Relaxed structures from a DFT study of the reaction Si2Cl6(g) → SiCl3* + SiCl3* (dissociative adsorption; SiCl3 goes to the Si rest atom and SiCl3 to the Si adatom) at an adatom and the nearest rest atom (bare Si and bare Si) on clean Si(111)-2×2 with adatoms

They can include metastable forms and reference structures, such as a clean host or a free molecule. Learned potentials proposed many of the starting structures, and made any amorphous part.

A slab (Cl6H12Si101), relaxed in r2SCAN+rVV10 with the first 36 atoms held:
119
Lattice="13.3149 0 0 6.6575 11.5311 0 0 0 30" pbc="T T F"
H 0 0 6
H 6.657 0 6
H 3.329 1.922 6
H 9.986 1.922 6
H 6.658 3.844 6
H 13.315 3.844 6
H 3.329 5.766 6
H 9.986 5.766 6
H 6.657 7.687 6
H 13.315 7.687 6
H 9.986 9.609 6
H 16.644 9.609 6
Si 0 0 7.49
Si 6.657 0 7.49
Si 3.329 1.922 7.49
Si 9.986 1.922 7.49
Si 6.658 3.844 7.49
Si 13.315 3.844 7.49
Si 3.329 5.766 7.49
Si 9.986 5.766 7.49
Si 6.657 7.687 7.49
Si 13.315 7.687 7.49
Si 9.986 9.609 7.49
Si 16.644 9.609 7.49
Si 2.219 0 8.275
Si 8.877 0 8.275
Si 5.548 1.922 8.275
Si 12.205 1.922 8.275
Si 2.219 3.844 8.275
Si 8.877 3.844 8.275
Si 5.548 5.766 8.275
Si 12.205 5.766 8.275
Si 8.877 7.687 8.275
Si 15.534 7.687 8.275
Si 5.548 9.609 8.275
Si 12.205 9.609 8.275
Si 2.214 0.005 10.64
Si 5.543 1.922 10.584
Si 12.208 1.922 10.636
Si 8.876 3.849 10.636
Si 15.529 3.839 10.64
Si 5.555 5.768 10.639
Si 12.208 5.769 10.584
Si 8.874 7.683 10.64
Si 15.532 7.692 10.64
Si 5.55 9.606 10.585
Si 12.213 9.607 10.639
Si 15.534 11.526 10.637
Si 4.451 0.019 11.394
Si 7.733 1.922 11.381
Si 4.451 3.825 11.394
Si 11.114 3.875 11.391
Si 14.399 5.766 11.401
Si 4.45 7.71 11.401
Si 11.108 7.665 11.401
Si 7.742 9.609 11.401
Si 17.772 11.501 11.391
Si 14.419 1.922 11.457
Si 7.769 5.765 11.458
Si 14.427 9.61 11.458
Si 7.707 1.922 13.722
Si 4.48 3.79 13.75
Si 11.131 3.905 13.734
Si 17.789 11.47 13.734
Si 4.479 0.053 13.75
Si 14.402 1.922 13.833
Si 7.778 5.775 13.835
Si 14.342 5.76 13.757
Si 11.131 7.612 13.758
Si 17.788 7.763 13.758
Si 7.684 9.616 13.757
Si 14.435 9.6 13.835
Si 9.989 1.922 14.16
Si 16.639 5.773 14.182
Si 9.981 9.601 14.182
Si 3.311 1.922 14.609
Si 6.677 3.851 14.633
Si 13.334 11.525 14.634
Si 13.309 0.007 14.677
Si 13.309 3.837 14.676
Si 9.983 5.754 14.676
Si 6.66 7.681 14.662
Si 13.317 7.694 14.663
Si 16.64 9.622 14.676
Si 9.994 1.925 16.397
Si 16.631 5.783 16.457
Si 9.974 9.6 16.458
Si 6.692 0.008 17.036
Si 3.324 1.924 17.001
Si 6.691 3.838 17.035
Si 13.205 3.946 17.084
Si 10.13 5.745 17.085
Si 13.243 7.553 17.068
Si 6.587 7.825 17.067
Si 16.787 9.634 17.086
Si 19.861 11.431 17.085
Si 12.008 1.923 17.631
Si 15.553 3.975 17.595
Si 5.422 5.791 17.595
Si 15.589 7.613 17.585
Si 8.932 7.765 17.585
Si 12.079 9.586 17.596
Si 8.894 11.405 17.596
Si 9.021 0.171 17.652
Si 5.543 1.922 17.731
Si 9.02 3.677 17.652
Si 12.206 5.767 18.188
Si 5.548 9.609 18.188
Si 16.636 5.779 18.872
Si 9.976 9.598 18.872
Si 10.01 1.924 19.063
Si 5.48 1.923 20.072
Cl 6.408 0.265 20.841
Cl 3.556 1.922 20.786
Cl 6.406 3.583 20.84
Si 10.596 1.921 21.337
Cl 11.746 0.253 21.639
Cl 11.763 3.576 21.639
Cl 9.106 1.929 22.73
